Simulation summary

## Cs1 Ga1 Se3 in P21/c, gallium vacancy (VGa), optimal growth conditions for forming the defect
r²SCAN+rVV10 with HSE06 band edges results
remark: further charges may be stable
formation energy in the +1 charge state with the Fermi level at the valence band maximum: 0.45 eV
formation energy in the 0 charge state with the Fermi level at the valence band maximum: 1.27 eV
formation energy in the -1 charge state with the Fermi level at the valence band maximum: 2.13 eV

## Al2 Mg2 S5 in P-3m1, sulfur self-interstitial (S_i)
DFT-HSE06 results
remark: further charges may be stable
(0/2-) defect level above the top of the valence band: 1.68 eV
(0/2-) defect level below the bottom of the conduction band: 1.26 eV

## Mo3 Se8 W1(0001) surface in P-6m2, terminated by Se over W, from the bulk band edges
DFT-HSE06 results
E_vac − E_VBM: 5.28 eV

## ZnSiAsP in Cc, Al on Si's site, in the growth that favours it most
r²SCAN with HSE06 band edges results
ΔHf (EF = E_VBM + Eg/2): -0.03 eV

## Ca2InOsO6 in P21/c, (001) surface, ending in O over 2 Ca, from the bulk band edges
DFT-r2SCAN results
electron affinity: 2.29 eV

## wurtzite AlN in P63mc, Li on Al's site next to Ti on Al's site
DFT-HSE06 results
association energy (Li_Al^{×} + Ti_Al^{•} ⇌ (Li_Al–Ti_Al)^{•}, > 0 is attractive): 0.38 eV
association energy (Li_Al′ + Ti_Al^{•} ⇌ (Li_Al–Ti_Al)^{×}, > 0 is attractive): 0.87 eV
association energy (Li_Al′′ + Ti_Al^{•} ⇌ (Li_Al–Ti_Al)′, > 0 is attractive): 1.36 eV
association energy (Li_Al′′ + Ti_Al^{×} ⇌ (Li_Al–Ti_Al)′′, > 0 is attractive): 0.34 eV

## 2H-WTe2(0001) surface, terminated by Te over W
r²SCAN+rVV10 results
cleavage energy Ecl: 24.7 meV/Å²
tensile surface stress τ averaged over in-plane directions: 0.0 N/m

## La4 N2 S1 Se2(001) surface in C2/m, terminated by Se over La
DFT-r2SCAN results
tensile surface stress τ averaged over in-plane directions: -1.5 N/m

## Mn2GeS4 in Pnma, (010) surface, ending in half a plane of Mn over S
DFT-r2SCAN results
specific surface energy: 0.65 J/m2

## D023 ZrAl3(114) surface in I4/mmm, terminated by ZrAl3 over ZrAl3
DFT-r2SCAN results
tensile surface stress τ averaged over in-plane directions: 1.8 N/m

## B2 La5 N6(001) surface in C2/m, terminated by a half layer of La over N and, on the other side, terminated by a half layer of La over N and La
DFT-r2SCAN results
avg. surface energy γs: 1.22 J/m2
directionally averaged mean tensile surface stress f: 0.6 N/m

## Ge-I, substitutional arsenic complexed with substitutional indium (AsGe–InGe)
DFT-HSE06 results
association energy (Fermi energy at the valence band edge, > 0 is attractive): 0.62 eV
association energy (Fermi energy at mid-gap, > 0 is attractive): 0.62 eV
association energy (Fermi energy at the conduction band edge, > 0 is attractive): 0.62 eV
association energy (neutral pair from neutral constituents, > 0 is attractive): 1.37 eV

## ordered inverse spinel Mg2SnO4(001) surface in P4122, terminated by a half layer of Mg over MgSnO4
DFT-r2SCAN results
calculated energy gap at the surface: 3.19 eV

## PbxIn1−xTe (x = 0.233) in Fm-3m, disordered solid solution
r²SCAN+rVV10 results
mixing enthalpy: 20.2 meV atom⁻¹
mixing enthalpy interaction parameter: 0.226 eV per shared site
mass density: 7.13 g/cm3
unit-cell volume increase over the Vegard value: 0.2 %

## Cd1 S1(01-12) surface in R3m, terminated by a half layer of Cd over S, from the bulk band edges
r²SCAN+rVV10 results
E_vac − E_VBM: 6.53 eV
observed: Cd1 S1 (phase not stated): ionisation energy 7.26 eV (photothreshold)

## polar orthorhombic HfO2 in Pca21, hydrogen replacing oxygen (HO), Wyckoff position 4a at (0.23, 0.96, 0.75), chemical potentials most favourable to the defect
r²SCAN with HSE06 band edges results
remark: further charges may be stable
formation energy in the +1 charge state with the Fermi level at the valence band maximum: -3.45 eV
formation energy in the 0 charge state with the Fermi level at the valence band maximum: 1.52 eV
formation energy in the -1 charge state with the Fermi level at the valence band maximum: 6.31 eV